{"formula": "magnesium manganese oxide (Mg3MnO4)", "sg": "I4/mmm, tetragonal", "case": "(100) face, d_slab = 8.5 Å", "xc": "r2SCAN+rVV10", "remark": "not the ground state", "net magnetic moment μ [μ_B/atom]": 0.62}
{"formula": "MnIr5 intermetallic", "case": "film with its surfaces parallel to the (010) planes, around 11 angstroms thick, outermost iridium swapped out for platinum", "xc": "HISS", "net magnetic moment μ [μ_B/atom]": 0.63}
{"formula": "Sr4Ti4O11", "sg": "Pmm2", "xc": "HSE06", "net magnetic moment μ [μ_B/atom]": 0.10}
{"formula": "Co7Ga3 intermetallic", "sg": "C2/m, monoclinic", "case": "(010) face, d_slab = 4.0 Å", "xc": "r2SCAN", "net magnetic moment μ [μ_B/atom]": 1.25}